{"compound": "Ni2TiSi6", "space_group": "No. 71", "system": "(010) in-plane biaxial strain of +1%", "method": "MACE-MPA-0 (machine-learned potential)", "energy relative to the unstrained cell [meV/atom]": 1.084, "mean in-plane stress, positive in tension [GPa]": 1.226}